Formula; Case; Functional; Remark; Result
BSG dielectric containing four boron atoms per 15 silicon atoms (represented by Si30B8O72); one H2O molecule; r²SCAN+rVV10; "not checked against measurements; the glass is a bond-switching model; in some cells what the saddle joins is unconfirmed, or the barrier is only a lower bound for its path, or a lower path may be missing"; "gas permeation barrier, taken as the maximum insertion energy along the easiest path through the glass with respect to the free gas (median of 5 supercells) 0.12 eV; ZPE-corrected permeation barrier (highest point on the lowest-barrier path through the glass, relative to the free gas, median of 5 cells) 0.25 eV; activation energy for diffusion, from the most stable site to the top of the easiest path through the glass (median of 5 cells) 0.95 eV; E_diff incl. ZPE (top of easiest path through the glass vs. lowest site, median of 5 cells) 0.88 eV"
Zr2Al2O7 with an amorphous structure; one Kr atom, at one supercell's bottleneck, with a closest Kr–O contact of 2.47 Å and its centre 0.98 Å from the nearest atom of the empty host; PBE0-D3(BJ) on r²SCAN+rVV10 geometries; "not checked against measurements; a learned potential made the glass; bonds of the glass change; what the saddle joins is unconfirmed; the barrier is only a lower bound for its path; a lower path may be missing"; "permeation barrier (highest point on the lowest-barrier path through the glass, relative to the free gas) 5.94 eV; diffusion barrier (highest point on the lowest-barrier path through the glass, relative to the lowest-energy site) 4.09 eV"
ZrSiO4 with an amorphous structure; one Ar atom, at one cell's bottleneck, in a ring of 3 Zr, 4 Si and 7 O atoms, centred 1.46 Å from the nearest atom of the undisturbed glass, closest contact Ar to O 2.47 Å; rev-vdW-DF2 on r²SCAN+rVV10 geometries; "not checked against measurements; a learned potential made the glass; bonds of the glass change"; "permeation barrier (highest point on the lowest-barrier path through the glass, relative to the free gas) 3.08 eV; diffusion barrier (highest point on the lowest-barrier path through the glass, relative to the lowest-energy site) 3.09 eV"
MgSiO3 with an amorphous structure; one H2O molecule, at one cell's bottleneck, in a ring of 1 Mg, 5 Si and 6 O atoms, centred 1.23 Å from the nearest atom of the undisturbed glass, closest contact H to O 1.51 Å; rev-vdW-DF2 on r²SCAN+rVV10 geometries; "not checked against measurements; a learned potential made the glass; bonds of the glass change; for the intact gas, which may also react with the glass; one of the path's saddles is unconfirmed, so the barrier may be too low; a lower path may be missing"; "permeation barrier (highest point on the lowest-barrier path through the glass, relative to the free gas) 0.90 eV; diffusion barrier (highest point on the lowest-barrier path through the glass, relative to the lowest-energy site) 2.08 eV"
GeSe2 with an amorphous structure; one He atom, at one supercell's bottleneck, with a closest He–Se contact of 2.82 Å and its centre 2.46 Å from the nearest atom of the empty host; r²SCAN+rVV10; "not checked against measurements; a learned potential made the glass"; "permeation barrier (highest point on the lowest-barrier path through the glass, relative to the free gas) 0.24 eV; diffusion barrier (highest point on the lowest-barrier path through the glass, relative to the lowest-energy site) 0.26 eV; ZPE-corrected minus uncorrected permeation barrier 0.03 eV"
Y2Si2O7 with an amorphous structure; one Ar atom, at one cell's bottleneck, in a ring of 4 Y, 2 Si and 6 O atoms, centred 1.83 Å from the nearest atom of the undisturbed glass, closest contact Ar to O 2.56 Å; PBE0-D3(BJ) on r²SCAN+rVV10 geometries; "not checked against measurements; a learned potential made the glass; bonds of the glass change; one of the path's saddles is unconfirmed, so the barrier may be too low"; "permeation barrier (highest point on the lowest-barrier path through the glass, relative to the free gas) 3.84 eV; diffusion barrier (highest point on the lowest-barrier path through the glass, relative to the lowest-energy site) 3.22 eV"
Ga2O3 with an amorphous structure; one Ar atom, at one cell's bottleneck, in a ring of 5 Ga and 5 O atoms, centred 1.67 Å from the nearest atom of the undisturbed glass, closest contact Ar to O 2.36 Å; r²SCAN+rVV10; "not checked against measurements; a learned potential made the glass; bonds of the glass change; a lower path may be missing; the top is approximate, as no saddle converged"; "permeation barrier (highest point on the lowest-barrier path through the glass, relative to the free gas) 4.70 eV; diffusion barrier (highest point on the lowest-barrier path through the glass, relative to the lowest-energy site) 4.50 eV; ZPE-corrected minus uncorrected permeation barrier 0.04 eV"
Na2Si2O5 with an amorphous structure; one H2O molecule, at one cell's bottleneck, in a ring of 4 Na, 2 Si and 6 O atoms, centred 1.94 Å from the nearest atom of the undisturbed glass, closest contact H to O 1.48 Å; r²SCAN+rVV10; "not checked against measurements; a learned potential made the glass; bonds of the glass change; for the intact gas, which may also react with the glass; one of the path's saddles is unconfirmed, so the barrier may be too low; a lower path may be missing"; "permeation barrier (highest point on the lowest-barrier path through the glass, relative to the free gas) 0.17 eV; diffusion barrier (highest point on the lowest-barrier path through the glass, relative to the lowest-energy site) 1.33 eV; ZPE-corrected minus uncorrected permeation barrier 0.11 eV"
amorphous GeS2; one CO molecule; r²SCAN on r²SCAN+rVV10 geometries; "not checked against measurements; a learned potential made the glass; in some cells the barrier is only a lower bound for its path, or one of the path's saddles is unconfirmed, so the barrier may be too low"; "gas permeation barrier, taken as the maximum insertion energy along the easiest path through the glass with respect to the free gas (median of 5 supercells) 0.70 eV; activation energy for diffusion, from the most stable site to the top of the easiest path through the glass (median of 5 cells) 0.74 eV"
TiSi2O6 with an amorphous structure; one NH3 molecule, at one cell's bottleneck, in a ring of 1 Ti, 5 Si and 6 O atoms, centred 1.66 Å from the nearest atom of the undisturbed glass, closest contact H to O 1.76 Å; rev-vdW-DF2 on r²SCAN+rVV10 geometries; "not checked against measurements; a learned potential made the glass; one of the path's saddles is unconfirmed, so the barrier may be too low; a lower path may be missing"; "permeation barrier (highest point on the lowest-barrier path through the glass, relative to the free gas) 0.35 eV; diffusion barrier (highest point on the lowest-barrier path through the glass, relative to the lowest-energy site) 1.36 eV"
Al3O3N with an amorphous structure; one N2 molecule, at one cell's bottleneck, in a ring of 5 Al, 2 N and 3 O atoms, centred 2.01 Å from the nearest atom of the undisturbed glass, closest contact N to O 2.15 Å; rev-vdW-DF2 on r²SCAN+rVV10 geometries; "not checked against measurements; a learned potential made the glass; bonds of the glass change; for the intact gas, which may also react with the glass; the gas is partly an ion, which semilocal DFT favours; a lower path may be missing"; "permeation barrier (highest point on the lowest-barrier path through the glass, relative to the free gas) 5.49 eV; diffusion barrier (highest point on the lowest-barrier path through the glass, relative to the lowest-energy site) 3.41 eV"